Calculated properties

Compound  Space group  System  Functional  Remark  Result
Ta$_2$C (tantalum hemicarbide)  P$\bar{3}$m1  H bound to the C vacancy, H next to 6 Ta  r²SCAN  -  vibrational energy ħω of H in the fixed host (lowest of three modes) 73 meV; vibrational energy ħω of H in the fixed host (middle of three modes) 82 meV; vibrational energy ħω of H in the fixed host (highest of three modes) 82 meV
one N atom replacing one O atom in amorphous In-Ga oxide (In:Ga atomic ratio 1:1)  -  at an O site originally bonded to Ga at 1.84 Å, Ga at 1.85 Å, In at 2.18 Å  HISS  a learned potential made the glass; not checked against measurements, and a related check on crystals missed; one site in one model  transition level below conduction band (+1/-1) 1.73 eV; transition level above valence band (+1/-1) 1.78 eV
interstitial O$_2$ in a-In$_2$O$_3$  -  at a site beside a void where it rests at charge 0 as a triplet O2 molecule, with O bonded to no metal, and O bonded to In at 2.54 Å, Fermi level at the conduction band minimum, against O2 gas  DD-PBE0  a learned potential made the glass; not checked against measurements, and a related check on crystals missed; without dispersion; one site in one model  formation energy (charge 0) 1.15 eV; formation energy (charge -1) 0.49 eV; formation energy (charge -2) 0.34 eV
Ru (ruthenium)  P6$_3$/mmc  in uniaxial strain normal to (0001), lateral lattice held  r²SCAN  -  strain energy (at 1.2% tensile strain) 3.9 meV/atom; strain energy (at 3% tensile strain) 23.6 meV/atom; strain energy (at 6% tensile strain) 87.9 meV/atom
gaseous AlMe2(SiH3)⁻  -  doublet, anion of: dimethyl(silyl)aluminium  ωB97X-D3(BJ)  -  Al-C distance (center to ligand) 2.013 Å; Al-Si distance 2.486 Å; C-Al-C angle 111 degrees; C-Al-Si angle 110 degrees
reaction SnCl(OH)$_2$(g) → Sn(OH)$_2$(g) + Cl(g)  -  -  CCSD(T)//ωB97X-D3(BJ)  not checked against measurements  bond dissociation energy at 0 K 1.74 eV
amorphous 2:1:1 indium-gallium-zinc oxide  -  In atom (bonded to 5 O at 2.07 to 2.40 Å), defect-free, quenched sample 1  LAK on r2SCAN geometries  such values missed their lab check, which had only other elements; a learned potential made the glass  quadrupole coupling C_Q of ¹¹⁵In 172 MHz
cyclo[CCHCHCHCH]* → CHCHCHCCH* on Al-terminated RuAl(100)  -  -  rev-vdW-DF2  this method missed its lab check  activation barrier from the adsorbed reactant 1.89 eV
reaction Mo((CH3)3CN)2(N(CH3)2)N* + H* → Mo((CH3)3CN)2N* + HN(CH3)2* on Mo/N-terminated β-Mo2N(001)  -  -  RPBE//rev-vdW-DF2  the program warned about an electronic state  activation barrier from the separately adsorbed reactants 1.40 eV
bare (110) face of molybdenum  -  reaction MoO2Cl2 → MoOCl2* + O* at a full inhibitor layer of ethanol (bound by EtOH → C2H5O* + ½ H2; 5.9 per nm²), 1.54 nm² cell  optB88-vdW//r2SCAN+rVV10  not checked against measurements; the inhibitors move aside, over an unknown barrier  reaction energy (from the separated reactants to the adsorbed products) -3.43 eV
an isolated pair of neutral Si and S atoms  -  lowest electronic state found, the interaction energy over the bare nuclei's repulsion  scalar-relativistic r2SCAN  not checked against measurements  screening function (0.125 Å apart) 0.437; screening function (0.15 Å apart) 0.384; screening function (0.2 Å apart) 0.297; screening function (0.25 Å apart) 0.234; screening function (0.3 Å apart) 0.189; screening function (0.35 Å apart) 0.158
bare (111) face of copper  -  bis(ethylcyclopentadienyl)ruthenium adsorbed on a full inhibitor layer of CF3COOH (bound by CF3COOH → C2O2F3* + ½ H2; 6.1 per nm²), 1.48 nm² cell  rev-vdW-DF2//r2SCAN+rVV10  not checked against measurements; the adsorbed precursor is ionized, so this holds only at about one per cell  molecular adsorption energy (negative if bound) -0.87 eV
gaseous (1,5-cyclooctadiene)(ethylcyclopentadienyl)iridium (Ir(EtCp)(cod))  -  C atom (bonded to 2 H and 2 C; C-C 1.50 to 1.52 Å), isolated molecule  HSE06 ΔSCF on r2SCAN+rVV10 geometries  its lab check passed, but lacked some of these elements  core-level C 1s binding energy (from the vacuum level, calibrated to one measured line) 290.67 eV; core-level C 1s binding-energy shift (relative to C bonded to 4 H in gaseous CH4) -0.17 eV
aqueous [Zr(C2H3O2)(OH)(H2O)6]²⁺  -  dodecahedral, singlet, ligand bound by 1 carboxyl O; ligand, in any protonation state: acetate  B3LYP-D4/C-PCM with no outer waters  -  highest harmonic wavenumber 3821 cm-1
SiH$_2$F$_2$* → SiHF$_2$* + H* on Ir(211)  -  -  rev-vdW-DF2  not checked against measurements  reaction energy (each species adsorbed separately) -1.86 eV
rutile cell of 8 TiO$_2$ formula units with 1 Ti replaced with Mg and 1 O atom removed  -  lowest arrangement found, (101) film clamped to the lattice of RuO2, space group P1, the ideal rutile cell's axes, single domain at 0 K and fixed strain  r2SCAN+rVV10 with PBEsol's Born charges and ε∞  this method missed its lab check; for one orientation of the dopants; undoped rutile TiO2 comes out much too soft  permittivity between fields of ±1 MV/cm (normal to the film) 76.2; polarization induced by 1 MV/cm (normal to the film, in the stiffer sense) 6.62 μC/cm²; energy density stored at 1 MV/cm (normal to the film, in the stiffer sense) 3.27 J/cm³